Au3RhCa4 (R-3m)
functional: MACE-MPA-0 (machine-learned potential)
elastic tensor component C44: 20.11 GPa
Voigt-Reuss-Hill Poisson ratio ν_VRH: 0.309
longitudinal sound velocity vl (polycrystalline): 3.210 km s⁻¹
polycrystalline transverse sound velocity: 1.687 km s⁻¹
ΘD (elastic): 197.2 K

RhAg8 (I4/mmm)
functional: PET-OMAD-S (machine-learned potential)
elastic tensor component C44: 59.80 GPa
Voigt-Reuss-Hill Poisson ratio ν_VRH: 0.349
longitudinal sound velocity vl (polycrystalline): 4.057 km s⁻¹
polycrystalline transverse sound velocity: 1.952 km s⁻¹
ΘD (elastic): 258.0 K

Al3CuMg3Ge2 (P-62m)
functional: PET-OMat-S (machine-learned potential)
elastic tensor component C44: 31.71 GPa
Voigt-Reuss-Hill Poisson ratio ν_VRH: 0.290
longitudinal sound velocity vl (polycrystalline): 5.497 km s⁻¹
polycrystalline transverse sound velocity: 2.988 km s⁻¹
ΘD (elastic): 380.9 K

LaBaO2I (I4mm)
functional: DFT (r2SCAN)
elastic tensor component C44: 8.48 GPa
Voigt-Reuss-Hill Poisson ratio ν_VRH: 0.288
longitudinal sound velocity vl (polycrystalline): 3.333 km s⁻¹
polycrystalline transverse sound velocity: 1.818 km s⁻¹
ΘD (elastic): 203.7 K

PtRh2Ru (I4/mmm)
functional: PET-OMat-S (machine-learned potential)
elastic tensor component C44: 175.9 GPa
Voigt-Reuss-Hill Poisson ratio ν_VRH: 0.263
longitudinal sound velocity vl (polycrystalline): 5.602 km s⁻¹
polycrystalline transverse sound velocity: 3.177 km s⁻¹
ΘD (elastic): 433.0 K

GaPd4Y5 (P4/mmm)
functional: PET-OMat-S (machine-learned potential)
elastic tensor component C44: 33.50 GPa
Voigt-Reuss-Hill Poisson ratio ν_VRH: 0.325
longitudinal sound velocity vl (polycrystalline): 4.202 km s⁻¹
polycrystalline transverse sound velocity: 2.140 km s⁻¹
ΘD (elastic): 254.7 K

ZnCP2 (I-42d)
functional: PET-OMAD-S (machine-learned potential)
elastic tensor component C44: 11.77 GPa
maximum phonon frequency at Γ (simulation cell): 1352 cm-1
Voigt-Reuss-Hill Poisson ratio ν_VRH: 0.351
longitudinal sound velocity vl (polycrystalline): 4.432 km s⁻¹
polycrystalline transverse sound velocity: 2.123 km s⁻¹
ΘD (elastic): 248.6 K

Hg5S2Se2Te (I-4m2)
functional: Stillinger-Weber (force field)
elastic tensor component C44: 23.22 GPa
Voigt-Reuss-Hill Poisson ratio ν_VRH: 0.348
longitudinal sound velocity vl (polycrystalline): 3.120 km s⁻¹
polycrystalline transverse sound velocity: 1.506 km s⁻¹
ΘD (elastic): 166.3 K

FeCaC (P4/nmm)
functional: MACE-MPA-0 (machine-learned potential)
elastic tensor component C44: 14.93 GPa
Voigt-Reuss-Hill Poisson ratio ν_VRH: 0.258
longitudinal sound velocity vl (polycrystalline): 5.459 km s⁻¹
polycrystalline transverse sound velocity: 3.116 km s⁻¹
ΘD (elastic): 404.3 K

Fe8Mn3Si5 (Pm-3m)
functional: DFT (PBEsol)
elastic tensor component C44: 183.2 GPa
maximum local spin moment: 2.469 Bohr magnetons
Voigt-Reuss-Hill Poisson ratio ν_VRH: 0.301

ordered W0.2Mo0.8Rh (P4/mmm)
functional: PET-OMAD-S (machine-learned potential)
elastic tensor component C44: 171.1 GPa
Voigt-Reuss-Hill Poisson ratio ν_VRH: 0.273

MoTi2Mg (P4/mmm)
functional: PET-OMAD-S (machine-learned potential)
elastic tensor component C44: 43.28 GPa
Voigt-Reuss-Hill Poisson ratio ν_VRH: 0.313
longitudinal sound velocity vl (polycrystalline): 5.141 km s⁻¹
polycrystalline transverse sound velocity: 2.682 km s⁻¹
ΘD (elastic): 345.8 K

AuInSn (F-43m)
functional: DFT (PBEsol)
elastic tensor component C44: 16.01 GPa
Voigt-Reuss-Hill Poisson ratio ν_VRH: 0.395
longitudinal sound velocity vl (polycrystalline): 3.134 km s⁻¹
polycrystalline transverse sound velocity: 1.305 km s⁻¹
ΘD (elastic): 152.4 K

CuTi3Hf3Te2 (P-62m)
functional: PET-OMAD-S (machine-learned potential)
elastic tensor component C44: 56.94 GPa
maximum phonon frequency at Γ (simulation cell): 242.8 cm-1
mixing enthalpy with respect to P-62m Hf6CuTe2 and P-62m Ti6CuTe2: 56.34 meV atom⁻¹
Voigt-Reuss-Hill Poisson ratio ν_VRH: 0.310
longitudinal sound velocity vl (polycrystalline): 4.404 km s⁻¹
polycrystalline transverse sound velocity: 2.311 km s⁻¹

Ru5TaTi4 (P4/mmm)
functional: MACE-MPA-0 (machine-learned potential)
elastic tensor component C44: 75.48 GPa
Voigt-Reuss-Hill Poisson ratio ν_VRH: 0.338
longitudinal sound velocity vl (polycrystalline): 5.883 km s⁻¹
polycrystalline transverse sound velocity: 2.913 km s⁻¹
ΘD (elastic): 396.4 K

Ta8Ni (I4/mmm)
functional: EAM (force field)
elastic tensor component C44: 83.99 GPa
Voigt-Reuss-Hill Poisson ratio ν_VRH: 0.355
longitudinal sound velocity vl (polycrystalline): 3.881 km s⁻¹
polycrystalline transverse sound velocity: 1.841 km s⁻¹
ΘD (elastic): 238.7 K

Sr2CuSi2O7 (P-421m)
functional: DFT (PBEsol)
elastic tensor component C44: 29.95 GPa
maximum local spin moment: 0.622 Bohr magnetons
Voigt-Reuss-Hill Poisson ratio ν_VRH: 0.318
longitudinal sound velocity vl (polycrystalline): 5.931 km s⁻¹
polycrystalline transverse sound velocity: 3.065 km s⁻¹
ΘD (elastic): 426.2 K

Mo2CrCN2 (P-6m2)
functional: PET-OMat-S (machine-learned potential)
elastic tensor component C44: 124.6 GPa
Voigt-Reuss-Hill Poisson ratio ν_VRH: 0.236
longitudinal sound velocity vl (polycrystalline): 7.903 km s⁻¹
polycrystalline transverse sound velocity: 4.647 km s⁻¹
ΘD (elastic): 719.3 K

Ni2AuZn (I-4m2)
functional: SevenNet-l3i5 (machine-learned potential)
elastic tensor component C44: 49.73 GPa
Voigt-Reuss-Hill Poisson ratio ν_VRH: 0.387

CuK2Rb3P2 (R-3m)
functional: GAM
elastic tensor component C44: 4.93 GPa
Voigt-Reuss-Hill Poisson ratio ν_VRH: 0.298
longitudinal sound velocity vl (polycrystalline): 3.058 km s⁻¹
polycrystalline transverse sound velocity: 1.641 km s⁻¹
ΘD (elastic): 170.6 K

Co4Ga3Al (P4/mmm)
functional: SevenNet-0 (machine-learned potential)
elastic tensor component C44: 96.39 GPa
Voigt-Reuss-Hill Poisson ratio ν_VRH: 0.351
longitudinal sound velocity vl (polycrystalline): 5.794 km s⁻¹
polycrystalline transverse sound velocity: 2.775 km s⁻¹
ΘD (elastic): 406.8 K

ZnBaO2 (P3_121)
functional: hybrid DFT (HSE06)
elastic tensor component C44: 41.99 GPa
Voigt-Reuss-Hill Poisson ratio ν_VRH: 0.321
longitudinal sound velocity vl (polycrystalline): 4.938 km s⁻¹
polycrystalline transverse sound velocity: 2.534 km s⁻¹
ΘD (elastic): 329.7 K

Bi3InTe4 (I4/mmm)
functional: SevenNet-l3i5 (machine-learned potential)
elastic tensor component C44: 4.57 GPa
Voigt-Reuss-Hill Poisson ratio ν_VRH: 0.380
longitudinal sound velocity vl (polycrystalline): 2.693 km s⁻¹
polycrystalline transverse sound velocity: 1.184 km s⁻¹
ΘD (elastic): 122.6 K

Al3Ga4N7 (R3m)
functional: PET-OMat-S (machine-learned potential)
elastic tensor component C44: 99.70 GPa
Voigt-Reuss-Hill Poisson ratio ν_VRH: 0.235
empirical Vickers hardness estimate: 17.18 GPa